Task: estimate the DFT (r2SCAN) result for Ca3CdS4 [P-43m].
Answer: volume 29.6 Å³ per atom

Q: What does DFT (r2SCAN) give for Sc₄PSe₃ [#65]?
A: The volume is 20.0 Å³ per atom.